Computed values

r2SCAN ΔSCF on r2SCAN+rVV10 geometries run on TiO2(101) (anatase, clean surface), surface Ti atom (bonded to 5 O, and to O of the adsorbate; 0.9 Å below the adsorbate-free surface's top heavy atom; one of 2 alike) beside intact adsorbed acetylacetone (enol), 0.86 nm⁻² coverage (remark: less sure, as electrons probably drifted into a level that the hole pulls down; less sure for a transition metal in a compound) finished: Ti 2p3/2 core-level shift with respect to the substrate line = -0.13 eV, Ti 2p3/2 final-state shift vs. the substrate line = 0.23 eV
PBEsol ΔSCF on r2SCAN+rVV10 geometries run on bare TiSi2 (001) substrate (C54 phase), surface Ti atom (bonded to 8 Si, and to C of the adsorbate; 0.1 Å above the adsorbate-free surface's top heavy atom) beside intact adsorbed BMe3, 0.64 nm⁻² coverage (remark: its lab check passed, but had no case like this; the thin slab distorts; the surface is metastable, as it has a lower form; a bond of the surface opens) finished: Ti 2p3/2 core-level shift with respect to the substrate line = 0.72 eV
RPBE ΔSCF on r2SCAN+rVV10 geometries run on bare TiN(100) surface, surface Ti atom (bonded to 5 N, and to Cl of the adsorbate; level with the adsorbate-free surface's top heavy atom; one of 4 alike) beside intact adsorbed SnCl4, 0.86 nm⁻² coverage (remark: its lab check passed, but had no case like this) finished: Ti 2p3/2 core-level shift with respect to the substrate line = 0.23 eV
HSE06 ΔSCF on r2SCAN+rVV10 geometries run on F-terminated Si(100)-(2×1) (one F per dimer atom), Ti atom (bonded to 4 N, and to F of the surface) of intact adsorbed Ti(NMe2)4, 0.85 nm⁻² coverage (remark: not checked against measurements; partly dissociated, with a bond stretched by over 18%; at best metastable, as a reacted form is lower; less sure for a transition metal in a compound) finished: core-level Ti 2p3/2 binding-energy shift (relative to Ti bonded to 4 N in gaseous Ti(NMe2)4) = 1.33 eV